Calculated properties

Q: What does PBEsol on rescaled r2SCAN geometries (VASP) give for Ge_Si at the ISF on the (111) plane in cubic SiC [F-43m, #216] (defect charge 0, its bulk site taken as zero) (remark: not checked against measurements)?
A: The site energy at 0.3 Å from the fault center toward the cation face (hexagonal stacking) is -0.006 eV and the site energy at 2.2 Å from the fault center toward the anion face (hexagonal stacking) is -0.016 eV.

Task: estimate the PBEsol on rescaled r2SCAN geometries (VASP) result for Sb_Ge at the ISF on the (111) plane in cubic Ge [Fd-3m, #227] (defect charge +1, its bulk site taken as zero) (remark: not checked against measurements).
Answer: E_seg (hexagonal stacking, 0.4 Å from the fault midplane) -0.066 eV and E_seg (hexagonal stacking, 2.9 Å from the fault midplane) -0.041 eV